Formula	Space group	Case	Theory	Remark	Result	lab value
K$_3$BiAs$_6$Se$_{12}$	P$\bar{3}$, #147	point defect V$_{As}^{0}$, 44-atom cell, chemical potentials of the pure elements	r²SCAN	-	formation enthalpy 1.57 eV	-
Y3Au2Zn3	Cmcm	(110) surface, 8.1 Å film	r2SCAN+SOC	-	work function 3.47 eV	-
Ti3AuC	Pm-3m	neutral Au interstitial, 40-atom cell	r²SCAN	-	maximum change in position of a host atom 1.176 angstrom	-
V$_6$Mo	R$\bar{3}$, #148	-	HSE	doubtful: it includes the strain energy of another functional's geometry	formation enthalpy -0.04 eV/atom	-
MgPtIn$_4$	I4/mcm, #140	-	GGA-PBEsol	-	atomic volume 21.7 Å³ per atom	-
CeNi$_2$Ge$_2$	I4/mmm, #139	-	OFR2	-	reflectance at 589 nm 42.06 %; real refractive index (589 nm) 2.353; k at 589 nm 2.236; real refractive index (193 nm) 1.793; k at 193 nm 2.314	-
L12 Ni$_3$Fe	-	point defect Rh$_{Fe}$, 1 of 8 replaced	HISS	-	D(E) averaged from about 0.4 eV below to about 0.4 eV above E$_F$ 0.218 states/eV per atom; electron spin polarization in an energy window around E$_F$ -24.51 %; net μ$_{spin}$ per cell 39.77 μB; highest spin magnetic moment among all atomic sites 3.450 μB	-
Ag2Cu	P4/nmm	-	rMS-RPBEl	-	calculated E$_{gap}$ 0.00 eV	-
Zr2Sb	I4/mmm	neutral Zr vacancy (5-fold site), 30-atom cell, Zr-rich	HSE	doubtful: it includes the strain energy of another functional's geometry	formation enthalpy 2.46 eV	-
YBO2Se	Cmc21	-	GGA-PBEsol	doubtful	hole effective mass (harmonic mean over directions) 0.670 m_e	-
FeRh4Co	Pmmm	neutral Rh vacancy (next to 4 Co and 8 Rh), 48-atom cell	r²SCAN	-	average outward displacement of the defect's nearest neighbors -0.032 angstrom; maximum change in position of a host atom 0.052 angstrom	-
Cu$_2$SiSeTe$_2$ (010)	Cmc2$_1$, #36	film 3.5 angstroms in thickness	HSEsol	-	calculated lowest direct band-gap energy E$_{dir}$ 2.134 eV	-
Ni$_2$CoCu$_5$Al$_8$	Amm2, #38	-	BEEF-vdW	doubtful: it includes the strain energy of another functional's geometry	ΔE$_{mix}$ vs. Cmmm NiCu$_3$Al$_4$ and Cmmm NiCo$_3$Al$_4$ -18.03 meV atom⁻¹	-
BeCd$_2$Zn$_5$Te$_8$	R3m, #160	point defect V$_{Te}^{0}$ (site 6 of 8), 48-site supercell	PBE0+SOC	-	calculated width of the largest electronic gap close to E$_F$ 1.893 eV; calculated ε(lowest unoccupied) − ε(highest occupied) 1.893 eV	-
Ag$_2$Sn$_3$Se$_8$	C2/m, #12	point defect In$_{Sn}$ (site 2 of 2), 1 of 6 replaced	PET-OMAD-S (machine-learned potential)	-	substitutional energy 0.09 eV	-
CoCu$_2$Al	R3m, #160	-	PET-OMat-S (machine-learned potential)	-	incompressibility 135 GPa	-
1T-vanadium diselenide	-	-	BEEF-vdW	doubtful: it relaxed to a cell whose proportions differ from the given one's by over 8%	atomic volume 21.7 Å³ per atom	-
Y$_2$H$_2$BrI$_3$	P3m1, #156	point defect Li$_{i}^{0}$, 32-atom cell, chemical potentials of the pure elements	r2SCAN-L	doubtful: it includes the strain energy of another functional's geometry	formation enthalpy 0.60 eV	-
Ga4Al6P2Sb3As5	C2	-	HSE	-	calculated E$_{gap}$ 1.64 eV	-
molybdenum trioxide-II	-	-	mBEEF	-	calculated width of the largest electronic gap close to E$_F$ 2.316 eV; calculated ε(lowest unoccupied) − ε(highest occupied) 2.316 eV	MoO3 (Pnma): optical gap 3.05 eV (approximate)
ScPd$_5$Ag$_2$	-	(100)-cut slab, ~8 Å thick ({110} of the parent tetragonal lattice), outermost Ag replaced by Cu	HSE12	-	D(E) averaged from about 0.2 eV below to about 0.2 eV above E$_F$ 0.224 states/eV per atom	-
LaScPt2Ge2	P-3m1	(10-10) surface, 15.1 Å film	r²SCAN	-	surface energy per unit area 1.71 J m-2	-
GaAl3BAs5	R3m	-	GGA-PBEsol	-	C$_{33}$ 167.8 GPa; C$_{44}$ 38.57 GPa; polycrystalline Poisson's ratio ν (Hill average) 0.265; estimated Vickers hardness (empirical correlation) 6.506 GPa; longitudinal sound velocity v$_l$ (polycrystalline) 5.634 km/s; v$_t$ (polycrystal) 3.185 km/s	-
Zn$_3$Se$_2$Te	P3m1, #156	point defect Cu$_{i}^{0}$, 24-site supercell	r²SCAN	doubtful	net μ$_{spin}$ per cell 0.101 μB; highest spin magnetic moment among all atomic sites 0.013 μB	-
Ba$_2$AlTe$_4$	P2$_1$/m, #11	-	r²SCAN	-	unit cell dimension a 8.146 angstrom; unit cell dimension b 6.805 angstrom; lattice parameter c 9.920 angstrom	-
SrYAuSe$_3$ (010)	P2$_1$/m, #11	film 6.1 angstroms in thickness	HSE12	-	calculated lowest direct band-gap energy E$_{dir}$ 2.138 eV	-
TlFeBr$_4$ (001)	Pnna, #52	film 5.1 angstroms in thickness	r²SCAN	not the ground state	surface energy per unit area 0.06 J m-2	-
TaFePt$_2$	I4/mmm, #139	point defect V$_{Fe}^{0}$, 36-atom cell, chemical potentials of the pure elements	OFR2	doubtful: it includes the strain energy of another functional's geometry	formation enthalpy 1.10 eV	-
La$_8$As$_3$PS$_4$	R$\bar{3}$m, #166	point defect As$_{i}^{0}$, 32-atom cell, chemical potentials of the pure elements	HSE	doubtful: it includes the strain energy of another functional's geometry	formation enthalpy 1.27 eV	-
Ni$_2$Pd$_2$Au$_3$In$_2$	Cm, #8	-	r²SCAN	-	D(E) averaged from about 0.4 eV below to about 0.4 eV above E$_F$ 0.536 states/eV per atom; polycrystalline shear modulus in the Voigt-Reuss-Hill approximation 32.70 GPa; VRH Young's modulus 91.63 GPa; ΔE$_{mix}$ vs. C2/m Pd$_4$Au$_3$In$_2$ and C2/m Ni$_4$Au$_3$In$_2$ 25.56 meV atom⁻¹; polycrystalline Poisson's ratio ν (Hill average) 0.401; longitudinal sound velocity v$_l$ (polycrystalline) 3.849 km/s	-
LaAlO3	Imma	Ge substituting for Al, 25% Ge	HSE	-	calculated width of the largest electronic gap close to E$_F$ 4.840 eV; calculated ε(lowest unoccupied) − ε(highest occupied) 0.000 eV	undoped LaAlO3 (perovskite): band gap 5.6 eV (d-state bandgap)
MgCuP (110)	F$\bar{4}$3m, #216	film 10.2 angstroms in thickness	N12-SX	-	calculated lowest direct band-gap energy E$_{dir}$ 1.168 eV	-